First-principles data

With DD-PBE0, we obtain for CdI2-type hafnium(IV) sulfide a computed lowest direct bandgap of 2.577 eV.